DFT results

aluminium nitride (AlN), defect pair of S on the N site and Ti on the Al site, charge 0, spin 1, about C3v symmetry, nucleus: N with 3 Al at 1.84 to 1.86 Å and 1 Ti at 2.04 Å, 2.04 Å from the atom with the most spin, mean of 3 alike | DD-PBE0 on HSE06 geometries | isotropic part of the nitrogen-14 hyperfine tensor -1.77 MHz | axial part b of the ¹⁴N hyperfine interaction (A∥ = a_iso + 2b) 0.84 MHz | quadrupolar coupling constant CQ for nitrogen-14 -0.89 MHz | net spin within the atom's Voronoi cell 0.040 electrons